Simulation summary

formula, symmetry, system, theory, net moment [μB per atom]
Co₄FeNi₇, P1̄, -, BEEF-vdW, 1.15
VNbO4, P-421m, "(100) surface, 4.7 Å film", PBEsol, 0.33
wolframite-type iron tungstate, -, -, PBEsol, 0.67
Co₂B (dicobalt boride), I4/mcm, "(100) facet, slab thickness = 4.9 Å", HSE06, 1.00
MgTiZn₂, -, "(110) slab, roughly 9 Å in thickness, outermost Mg sites occupied by Ag", PBEsol, 0.12
V4AgS8, I-4m2, "(001) surface, 4.8 Å film", HSE06, 0.38
(100) LaMnP₂Ru surface, I4̄m2, slab thickness = 8.0 Å, PBEsol, 0.25
FePd₄Pt₄, C2/m, -, HISS, 0.78
Pd8AgZn2, -, "(010) film, about 10 Å thick (on the ordered crystal's own axes), with Ni for the outermost Pd", r²SCAN, 0.15
CrSeBr (chromium selenide bromide), P3m1, -, rMS-RPBEl, 1.00
MnCo2Ga3, P4/mmm, -, HSE06, 0.55
GdKS₂, R3̄m, -, HSE06, 1.75